DFT results

crystal	space group	theory	formation energy [eV per atom]
Cs4IrH6	R-3c, No. 167	r2SCAN+rVV10	-0.4